Calculated properties

Task: estimate the PBEsol result for MgO: MgO with 1 C and 2 H added, and 1 Mg removed, in charge state +2, structure b68243.
Answer: energy relative to the initial configuration -1.12 eV